First-principles data

The (001) surface of La2Ni2Zn3Al (space group Cm) (ending in half a plane of Zn over Zn and La and, on the other side, ending in half a plane of Zn over LaNi) was studied in DFT-r2SCAN, where its mean specific surface energy equals 1.28 J/m2 and its tensile surface stress averaged over both faces and all in-plane directions equals 0.7 N/m.
tetragonal Fe₅Al₄Si(001) surface (space group No. 123) (top layer Al, then Fe, Al, Fe, Al and Fe and, on the other side, top layer Fe, then Al and Fe) was studied in DFT-r2SCAN, where its mean specific surface energy equals 2.63 J/m2 and its tensile surface stress averaged over both faces and all in-plane directions equals 1.6 N/m.
Within DFT-r2SCAN, hexagonal PuNi₅(101̄1) surface (space group No. 191) (top layer Ni, then Ni and Ni and, on the other side, top layer PuNi₂, then Ni) is found to have a mean specific surface energy of 2.11 J/m2 and a tensile surface stress averaged over both faces and all in-plane directions of 1.7 N/m.
The (001) surface of YSc2Te4 (space group C2/m) (ending in Sc over Te and, on the other side, ending in Te over Y) was studied in r²SCAN+rVV10, where its mean specific surface energy equals 0.93 J/m2 and its tensile surface stress averaged over both faces and all in-plane directions equals 0.3 N/m.
The (001) surface of Zr3SiO8 (space group I-42m) (ending in 2 O over ZrSi and, on the other side, ending in 2 O over 2 Zr) was studied in DFT-r2SCAN, where its mean specific surface energy equals 1.39 J/m2, its occupied surface-state energy referenced to the valence band top equals 0.29 eV and its tensile surface stress averaged over both faces and all in-plane directions equals 3.4 N/m.
The (101) surface of UIrSi3 (space group I4mm) (ending in Si over Si and Ir and, on the other side, ending in U over Si) was studied in DFT-r2SCAN, where its mean specific surface energy equals 1.52 J/m2 and its tensile surface stress averaged over both faces and all in-plane directions equals 1.5 N/m.
The (001) surface of Cr4As3 (space group Cm) (ending in As over Cr and, on the other side, ending in Cr over As) was studied in DFT-r2SCAN, where its mean specific surface energy equals 0.99 J/m2 and its tensile surface stress averaged over both faces and all in-plane directions equals 0.6 N/m.
The (110) surface of Mn3GeC (space group I4/mcm) (ending in Mn over Mn2C2 and, on the other side, ending in Mn2Ge2 over Mn) was studied in DFT-r2SCAN, where its mean specific surface energy equals 1.49 J/m2 and its tensile surface stress averaged over both faces and all in-plane directions equals 1.4 N/m.
Within DFT-r2SCAN, the (0001) surface of Zr6FeSb2 (space group P-62m) (ending in Zr3Sb2 over Zr3Fe and, on the other side, ending in Zr3Fe over Zr3Sb2) is found to have a mean specific surface energy of 1.72 J/m2 and a tensile surface stress averaged over both faces and all in-plane directions of 0.6 N/m.
The (0001) surface of Ti10Si7 (space group P-31m) (ending in 2 Ti over 3 Ti and, on the other side, ending in 3 Ti over 3 Si) was studied in DFT-r2SCAN, where its mean specific surface energy equals 1.98 J/m2 and its tensile surface stress averaged over both faces and all in-plane directions equals 0.7 N/m.
The (11-20) surface of SrAu6In4 (space group P-6) (ending in In over In and Au and, on the other side, ending in SrIn over Au) was studied in DFT-r2SCAN, where its mean specific surface energy equals 0.68 J/m2 and its tensile surface stress averaged over both faces and all in-plane directions equals 0.8 N/m.
Within DFT-r2SCAN, thiospinel CuV₂S₄(311) surface (top layer 2 S (out of 3 S), then S and, on the other side, top layer S (out of 3 S), then V) is found to have a mean specific surface energy of 0.58 J/m2 and a tensile surface stress averaged over both faces and all in-plane directions of 0.5 N/m.
Within DFT-r2SCAN, trigonal Ba₃Sc₂HfO₉(101̄0) surface (space group No. 164) (top layer 2 O, then BaScO, 2 O and BaHfO and, on the other side, top layer BaScO, then 2 O and BaHfO) is found to have a mean specific surface energy of 0.95 J/m2 and a tensile surface stress averaged over both faces and all in-plane directions of 0.2 N/m.
Within DFT-r2SCAN, triclinic Lu₃CuO₆(001) surface (space group No. 2) (top layer a half-occupied layer of O, then Cu and, on the other side, top layer a half-occupied layer of O, then O and Lu) is found to have a mean specific surface energy of 1.52 J/m2 and a tensile surface stress averaged over both faces and all in-plane directions of -1.0 N/m.
tetragonal Sc₄MgRh₅(100) surface (space group No. 123) (top layer Sc₄Mg, then 5 Rh and, on the other side, top layer 5 Rh, then Sc₄Mg) was studied in DFT-r2SCAN, where its mean specific surface energy equals 2.33 J/m2 and its tensile surface stress averaged over both faces and all in-plane directions equals 0.6 N/m.
Within DFT-r2SCAN, tetragonal RuIn₃(001) surface (space group No. 136) (top layer In, then In and, on the other side, top layer RuIn, then In) is found to have a mean specific surface energy of 1.29 J/m2 and a tensile surface stress averaged over both faces and all in-plane directions of 0.9 N/m.
Within r²SCAN+U, monoclinic Bi₄CoAl₇O₁₈(100) surface (space group No. 3) (top layer Bi, then AlO₄ and, on the other side, top layer Bi, then AlO₂) is found to have a mean specific surface energy of 1.20 J/m2, an occupied surface-state energy referenced to the valence band top of 0.78 eV and a tensile surface stress averaged over both faces and all in-plane directions of 0.3 N/m.
Within DFT-r2SCAN, orthorhombic La₂RhCuZn₄(001) surface (space group No. 38) (top layer a half-occupied layer of La, then La, 2 Zn and Rh and, on the other side, top layer a half-occupied layer of La, then 2 Zn and Cu) is found to have a mean specific surface energy of 1.10 J/m2 and a tensile surface stress averaged over both faces and all in-plane directions of 1.0 N/m.
Within DFT-r2SCAN, tetragonal AgCuIn₂S₄(110) surface (space group No. 82) (top layer S, then AgIn and, on the other side, top layer CuInS₂, then S) is found to have a mean specific surface energy of 0.48 J/m2 and a tensile surface stress averaged over both faces and all in-plane directions of 0.3 N/m.
cubic Mo₂Cu₃Ga₈(110) surface (space group No. 220) (top layer CuGa₂, then Cu₂Ga₂ and, on the other side, top layer Ga, then Mo) was studied in DFT-r2SCAN, where its mean specific surface energy equals 1.53 J/m2 and its tensile surface stress averaged over both faces and all in-plane directions equals 1.2 N/m.
monoclinic MnF₅(021) surface (space group No. 4) (top layer F, then F) was studied in r²SCAN+rVV10 (remark: The electron affinity lies outside the usual range, so it may be wrong), where its mean specific surface energy equals 0.18 J/m2 and its tensile surface stress averaged over both faces and all in-plane directions equals -0.1 N/m.
Within DFT-r2SCAN, tetragonal Sc₂Pt₂In(100) surface (space group No. 127) (top layer In, then Pt and, on the other side, top layer Pt, then Sc) is found to have a mean specific surface energy of 1.47 J/m2 and a tensile surface stress averaged over both faces and all in-plane directions of 1.4 N/m.
monoclinic Zr₈N₇(110) surface (space group No. 12) (top layer 2 Zr, then 2 N, 2 Zr and 2 N and, on the other side, top layer N, then 2 Zr) was studied in DFT-r2SCAN, where its mean specific surface energy equals 2.25 J/m2 and its tensile surface stress averaged over both faces and all in-plane directions equals 1.2 N/m.
The (101) surface of Mg4Ag3 (space group I4/mmm) (ending in Ag over Ag and Ag and, on the other side, ending in Mg over Mg, Mg and Mg) was studied in DFT-r2SCAN, where its mean specific surface energy equals 1.07 J/m2 and its tensile surface stress averaged over both faces and all in-plane directions equals 1.0 N/m.
orthorhombic Y₇In₃N₂(001) surface (space group No. 65) (top layer Y₂In₃, then Y₅N₂ and, on the other side, top layer Y₅N₂, then Y₂In₃) was studied in DFT-r2SCAN, where its mean specific surface energy equals 1.21 J/m2 and its tensile surface stress averaged over both faces and all in-plane directions equals 1.6 N/m.
orthorhombic ordered TiGe₁.₅Si₀.₅(010) surface (space group No. 51) (top layer TiGeSi, then TiGe₂ and, on the other side, top layer TiGe₂, then TiGeSi) was studied in DFT-r2SCAN, where its mean specific surface energy equals 1.78 J/m2 and its tensile surface stress averaged over both faces and all in-plane directions equals 1.6 N/m.
Within DFT-r2SCAN, a (101̄0) slab of hexagonal Sr₅V₃O₁₂(O₂) (space group No. 176) (top layer SrO₂ (out of Sr₂O₂), then O and, on the other side, top layer Sr (out of Sr₂O₂), then O) is found to have a mean specific surface energy of 0.85 J/m2 and a tensile surface stress averaged over both faces and all in-plane directions of 0.0 N/m.
The (0001) surface of HfZrCN (space group R3m) (ending in N over Hf and, on the other side, ending in Zr over C) was studied in DFT-r2SCAN, where its mean specific surface energy equals 3.54 J/m2 and its tensile surface stress averaged over both faces and all in-plane directions equals -3.0 N/m.
monoclinic La₃NiPd(001) surface (space group No. 12) (top layer Ni, then La and, on the other side, top layer La, then La and Pd) was studied in DFT-r2SCAN, where its mean specific surface energy equals 0.79 J/m2 and its tensile surface stress averaged over both faces and all in-plane directions equals 0.7 N/m.
Within DFT-r2SCAN, cubic YRh₃C(111) surface (space group No. 221) (top layer C, then YRh₃ and, on the other side, top layer YRh₃, then C) is found to have a mean specific surface energy of 1.95 J/m2 and a tensile surface stress averaged over both faces and all in-plane directions of 2.2 N/m.
cubic La₄Ge₃(211) surface (space group No. 220) (top layer La, then La and Ge and, on the other side, top layer La, then Ge) was studied in DFT-r2SCAN, where its mean specific surface energy equals 0.98 J/m2 and its tensile surface stress averaged over both faces and all in-plane directions equals 0.7 N/m.
orthorhombic Y₂Ni₂In(010) surface (space group No. 65) (top layer Y, then Ni and, on the other side, top layer In, then Y) was studied in DFT-r2SCAN, where its mean specific surface energy equals 1.25 J/m2 and its tensile surface stress averaged over both faces and all in-plane directions equals 0.5 N/m.